{"compound": "decomposition SiF2* → SiF* + F* over Si-terminated PtSi(011), indexed with b < a < c", "method": "rev-vdW-DF2", "remark": "this method missed its lab check", "E_TS − E_IS, with the adsorbed reactant as initial state [eV]": 0.69, "E_a,app (from the gas-phase reactant) [eV]": -1.22}
{"compound": "wurtzite gallium nitride", "space_group": "P63mc, #186", "system": "Na_Ga, charge +1, spin 3/2, about C3v symmetry, nucleus: Ga with 4 N at 1.94 to 1.95 Å, 3.45 Å from the atom with the most spin, mean of 3 alike", "method": "r2SCAN on HSE06 geometries", "remark": "the isotropic part lacks core polarization; in a test radical the isotropic part was over 25% off the all-electron value", "isotropic hf interaction constant a of ⁶⁹Ga [MHz]": -5.15, "b(⁶⁹Ga) (axial hf term, A∥ = a + 2b) [MHz]": 0.23}
{"compound": "a 5-atom W cluster on bare TiN(111), ending in Ti", "system": "lowest form found, unreacted with the surface", "method": "RPBE", "remark": "the same calculation in r2SCAN+rVV10 missed its lab check; the program warned about an electronic state; the slab's magnetism may be an artefact", "binding energy per atom relative to isolated adatoms (positive = bound) [eV]": 1.20, "detachment energy of one atom to an isolated adatom [eV]": 1.23}
{"compound": "V_O defect in amorphous In-Ga oxide, In/Ga = 1/1", "system": "sample-averaged value", "method": "DD-PBE0 + transition-state theory with r2SCAN prefactors", "remark": "a learned potential made the glass; not checked against measurements", "log10 of the effective defect diffusivity in cm²/s at 100 °C, Fermi level at the conduction band minimum, including trapping at charge 0": -24.3, "log10 of the effective defect diffusivity in cm²/s at 200 °C, Fermi level at the conduction band minimum, including trapping at charge 0": -19.3, "log10 of the effective defect diffusivity in cm²/s at 300 °C, Fermi level at the conduction band minimum, including trapping at charge 0": -16.1, "log10 of the effective defect diffusivity in cm²/s at 400 °C, Fermi level at the conduction band minimum, including trapping at charge 0": -13.8}
{"compound": "(Ca, Zr) co-doped layered hexagonal AlN with 4.17% Ca and 4.17% Zr on the cation sites, layers held flat", "system": "fully relaxed, single Al44Ca2Zr2N48 SQS", "method": "LDA", "remark": "not checked against measurements", "total energy relative to the wurtzite structure [meV per formula unit]": 156.7}
{"compound": "gas-phase reaction MoO2Br2 + Si(OH)(CH3)(OSiH3)2 → MoO(OSi(CH3)(OSiH3)2)(OH)Br2", "system": "second reactant: a molecular model of a silanol beside a methyl; surface modeled: a low-k organosilicate", "method": "r2SCAN-D4//ωB97X-D3(BJ)", "remark": "not checked against measurements; the new group bends back onto the metal, which a surface may not allow", "ΔH_rxn at 298 K [kJ mol⁻¹]": -30.9}
{"compound": "perovskite-structured SrTiO3", "system": "(001) film clamped to the lattice of SrVO3, space group I4cm, pseudocubic axes a ≤ b, single domain at 0 K and fixed strain", "method": "r2SCAN+rVV10 with PBEsol's Born charges and ε∞", "remark": "this method missed its lab check; the cell is polar, so this may be a frozen ferroelectric's response; omits the quantum motion that keeps real SrTiO3 non-polar", "effective dielectric constant perpendicular to the film plane over a ±1 MV/cm field range": 61.6, "polarisation response to a 1 MV/cm field normal to the film, in the less polarisable sense [μC cm⁻²]": 4.26, "ESD (1 MV/cm, field normal to film, stiffer sense) [J/cm³]": 2.04}
{"compound": "single Na atom on a pristine 2D InSe sheet, one monolayer thick and freestanding", "system": "relaxed adsorption geometry", "method": "r2SCAN+rVV10", "remark": "the spin state depends on the k-mesh", "atomic moment of sodium by Hirshfeld analysis [Bohr magnetons]": 0.02, "net magnetic moment (spin) [Bohr magnetons]": 1}